First-principles data

According to r2SCAN+rVV10, a Cl atom (in Cl3Nb; bonded to Nb, and to Ru of the surface) of reacted NbCl5 (split into Cl3Nb (on Al and Ru) and 2 × Cl (on Al and Ru)) on clean RuAl(110) slab (surface coverage 1.00 nm⁻²) (remark: other products may be lower) has a length of the Cl–Nb bond of 2.41 Å, a bond length between adsorbate Cl and surface Ru of 2.43 Å and a vertical distance above the highest heavy atom of the adsorbate-free surface of 2.6 Å.

According to r2SCAN + transition-state theory with r2SCAN vibrations, the point defect Cuᵢ in tetragonal CuAl₂ (copper dialuminide) (I4/mcm) (remark: this method missed its lab check on diffusion in compounds) has a log₁₀(Dd / cm² s⁻¹) of the defect itself at 300 °C, perpendicular to the c axis of -12.9.

At the r²SCAN level, a Ga atom (bonded to 6 O; to 5 O without the defect; 2.63 Å from the defect) at interstitial H (charge -1; as a hydroxyl; nearest metals Zn at 2.5 Å, Ga at 2.6 Å, Ga at 2.6 Å, Zn at 2.7 Å and In at 3.0 Å) in amorphous InGaZnO₄ (remark: such values missed their lab check; a learned potential made the glass; it may ionize in a larger cell; metals trap two of the electrons, and in HSE06 such forms are almost never as stable as charge +1; includes a lasting rearrangement of the glass) shows a ⁷¹Ga quadrupolar coupling constant C_Q of 16.3 MHz and an asymmetry ηQ of the quadrupole coupling tensor of 0.56.

At the rev-vdW-DF2//r2SCAN+rVV10 level, the etch step (*Si)GeH(OH)2 → *SiH + Ge(OH)2(g) (Ge(OH)2 leaving) on Si(111) whose top-layer Si atoms each carry one H (surface area of 1.15 nm² per cell) (remark: r2SCAN+rVV10 missed its lab check on barriers) shows an activation energy of 1.59 eV and an ETS − E_products(ads) of 1.31 eV.

At the r2SCAN+rVV10 level, one Cl₂ molecule on freestanding N-doped porous graphene (pore of one missing six-atom ring, 6 substitutional N atoms at the rim) (at the maximum of the minimum-energy path through the sheet) (remark: within the noise) shows a 4th highest harmonic wavenumber of the guest species (membrane atoms fixed) of 72 1/cm and a harmonic wavenumber of the guest with the sheet held still (5th highest mode, negative if imaginary) of -14 cm-1.

At the HSE06-D3(BJ)//r2SCAN+rVV10 level, the reaction [C5H7O2]* + Ru(chd)(CO)3 → [C5H7O2]Ru(chd)(CO)2* + CO (Ru(chd)(CO)3 = tricarbonyl(1,3-cyclohexadiene)ruthenium) at a full inhibitor layer of acetylacetone (enol) (bound by Hacac + NH2* → C5H7O2* + NH3; 3.4 per nm²), less one molecule per cell, on NH₂/NH-terminated amorphous Si₃N₄ (4.3 NH₂/nm², 4.3 NH/nm²) (A = 1.16 nm² per cell) (remark: not checked against measurements; its edge-sharing tetrahedra may be unusually reactive; one patch of a glass that a learned potential made; the slab has a lower form) shows an energy of the adsorbed products relative to the separated reactants of 0.86 eV.

According to HSE06 on r2SCAN geometries, a Ga atom (bonded to 5 O at 1.85 to 2.02 Å) (the 2nd highest in coupling of 3 such) in amorphous Ga₂O₃ (defect-free, melt-quenched sample 2) (remark: such values missed their lab check; a learned potential made the glass) has a ⁷¹Ga quadrupolar coupling constant C_Q of -12.9 MHz.

At the r2SCAN+rVV10 level, Sb-substituted GaN in the layered hexagonal phase, kept flat, with Sb at 4.17% cation-site occupancy (cell and ions relaxed to zero stress, single Ga₄₆Sb₂N₄₈ SQS cell) (remark: not checked against measurements) shows an energy difference from the wurtzite phase, E − E_wurtzite of 487.1 meV per formula unit.

According to RPBE ΔSCF on r2SCAN+rVV10 geometries, a Cl atom (in ClMoO2; bonded to Mo) of reacted MoO2Cl2 (split into ClMo (on Mo), 2 × O (on Mo) and Cl (on Mo)) on bare Mo(110) (coverage 0.89 per nm²) (remark: its lab check passed, but had no case like this; other products may be lower; a charge-transfer final state, so the main line may lie higher) has a Cl 2p3/2 core-level binding energy (CLBE, Fermi-level reference, aligned to one measured peak) of 197.85 eV.

According to HSE06 on r2SCAN geometries, an ordered alloy with iron at a site fraction x = 1/8 on the aluminum sublattice of AlN (aluminium nitride) (P6₃mc) (hexagonal wurtzite, P3m1-symmetric Al₇FeN₈ cell with no net charge, shear deformation in the (101̄0)[1̄21̄0] system, otherwise stress-free) (remark: on a coarse k-mesh that may miss the band edges) has a band gap at the r2SCAN peak stress (highest occupied to lowest unoccupied level, zero if the solute adds carriers) of 2.43 eV.

According to LC-ωPBE + transition-state theory with a kT/h prefactor, Si• with Ge, O and Si back bonds near the interface of HfO₂/SiO₂ on Si₀.₅Ge₀.₅(001) coherently strained to Si (0.7 Å into the Si0.5Ge0.5 from interface 1, the upper (001) face of Si0.5Ge0.5 against SiO2, total charge 0, reaction: Si• + H2O → Si-OH + H) (remark: one path at one site in one model; the released atom ends up bonded, not free; the products have a lower arrangement; not checked against measurements) has a decadic logarithm of the ZPVE-corrected rate constant of the reverse reaction in s⁻¹ at 125 °C of 0.9 and a decadic logarithm of the ZPVE-corrected rate constant of the reverse reaction in s⁻¹ at 400 °C of 6.0.

At the RPBE ΔSCF on r2SCAN+rVV10 geometries level, a Cl atom (bonded to Ta) of intact adsorbed TaCl5 on bare Ru(0001) surface (surface coverage 0.99 nm⁻²) (remark: its lab check passed, but had no case like this; a charge-transfer final state, so the main line may lie higher) shows a Cl 2p3/2 core-level binding energy (CLBE, Fermi-level reference, aligned to one measured peak) of 197.82 eV.

At the HSE06 (partly with r2SCAN force constants) + T-matrix and Boltzmann transport level, Pb on Si's site in zinc-blende GeSi (F-43m) (ordered model, neutral, 1e20 defects/cm³) (remark: the same calculation in r2SCAN missed its lab check; the real, disordered material conducts heat much less well) shows an average phonon-defect scattering rate at 0.5 THz due to force-constant changes only of 0.0023 ns⁻¹, an average phonon-defect scattering rate at 1 THz due to force-constant changes only of 0.039 ns⁻¹, an average phonon-defect scattering rate at 1.5 THz due to force-constant changes only of 0.26 ns⁻¹, an average phonon-defect scattering rate at 2 THz due to force-constant changes only of 1.9 ns⁻¹, an average phonon-defect scattering rate at 3 THz due to force-constant changes only of 61 ns⁻¹ and an average phonon-defect scattering rate at 4 THz due to force-constant changes only of 28 ns⁻¹.

According to r2SCAN-D4//ωB97X-D3(BJ), gaseous FeCpCl(CO)⁻ (quartet, anion of: carbonylchloro(cyclopentadienyl)iron) (remark: a ground state's spin is unsure) has an electronic energy of the S = 1/2 state relative to the S = 3/2 state of -0.25 eV.

According to HSE06 + Boltzmann transport with a constant mean free path, α-elemental gallium (after r2SCAN structural relaxation, unit cell with a < c < b) (remark: the same calculation in r2SCAN missed its lab check; a component's sign depends on the scattering that is assumed; so anisotropic that a polycrystal's value can lie far from the mean) has a 295 K ordinary Hall coeff. (low field, B along a, − for electrons, + for holes) of -1.41 ×10⁻¹⁰ m³/C, a 295 K ordinary Hall coeff. (low field, B along b, − for electrons, + for holes) of 2.27 ×10⁻¹⁰ m³/C, a low-field ordinary Hall coeff. (295 K, B ∥ c, n-type negative) of -6.01 ×10⁻¹⁰ m³/C and an ordinary Hall effect (OHE) coefficient averaged over orientations at 295 K (weak field, negative for electrons) of -1.72 ×10⁻¹⁰ m³/C.

At the r²SCAN level, NiAl (CsCl-type) Σ7(321)[1̄11] STGB with Si substituted for Ni (1.09 solute atoms/nm²) shows a minimum Si–Ni separation of 2.33 Å, a minimum Si–Al separation of 2.46 Å, a Bader charge qB of the Si impurity of -1.11 e and an additional expansion perpendicular to the boundary plane vs. the clean boundary of 0.10 Å.

According to r2SCAN+rVV10, (cyclopentadienyl)tris(dimethylamido)hafnium adsorbed on a full inhibitor layer of trimethoxy(phenyl)silane (bound by SiPh(OMe)3 → SiC9H13O3* + ½ H2; 1.3 per nm²) on pristine W(110) (A = 1.48 nm² per cell) has a closest H···W contact, H of the molecule to W of the surface of 3.01 Å, a precursor Hf height above the top non-hydrogen atom of the undisturbed layer of 0.7 Å and a net molecular charge in the adsorbed state (Bader partitioning) of -0.02 e.

According to RPBE-D3//r2SCAN+rVV10, SiCl4 adsorbed on GaAs(100)-(2×2), ending in As dimers with one H each (coverage 0.78 per nm², intact) (remark: not checked against measurements) has an energy of adsorption, negative when adsorption is favorable of -0.42 eV.

According to RPBE-D3//r2SCAN+rVV10, AlMe2Cl adsorbed on hydroxylated MgO(111), with 13.1 bridging OH per nm² (coverage 1.09 per nm², intact) (remark: not checked against measurements) has an energy of adsorption from one-half of an isolated [(CH3)2AlCl]2 molecule of -1.51 eV.

According to PBE0-D3(BJ), gaseous LaF2 has a dipole moment μ of 3.08 D, an ε_HOMO of -4.00 eV, a calculated E_LUMO − E_HOMO of 2.23 eV, a zero-point vibrational energy of 7.2 kJ/mol, a S° at T = 298 K of 295 J/(mol K) and a harmonic frequency of the mode with the highest IR intensity of 530 1/cm.

According to PBEsol + dilute-defect thermodynamics, orthorhombic Al₂Ti (Cmmm) (0.2 at.% off stoichiometry on the Ti-rich side, lattice constants a < b) (remark: the same calculation in r2SCAN missed its lab check on diffusion in compounds; may not be converged with the cell's size) has an effective activation energy for diffusion along b via the Al antisite-vacancy pair at 300 °C (formation + migration) of 6.76 eV.

At the CCSD(T)//ωB97X-D3(BJ) level, gaseous S2F2 (name: disulfur difluoride) (remark: not checked against measurements) shows an anion vertical electron detachment energy (VEDE) of 3.09 eV.

At the HSE level, the point defect Mo_Ge in rutile germanium(IV) oxide (ground-state configuration in each charge state) (remark: not checked against measurements) shows a double donor level (+1/+2) above Ev of 0.71 eV, a pressure coefficient of the (+2/+1) transition level relative to the valence band maximum of -11 meV/GPa and a shift per unit pressure of the (+2/+1) trap depth measured from the conduction band edge, EC − ET of 63 meV/GPa.

At the HSE06 on r2SCAN geometries level, an O atom (bonded to 2 In and 1 Ga; 3.00 Å from the defect) at interstitial H (charge -1; as H on metal; nearest metals Zn at 1.8 Å, In at 1.8 Å, Ga at 2.6 Å, Zn at 2.9 Å and Zn at 3.0 Å) in amorphous oxide with a metal composition of In:Ga:Zn = 1:3:2 (remark: such values missed their lab check; a learned potential made the glass; usually not the lowest form at this charge) shows a C_Q(¹⁷O) of 5.01 MHz.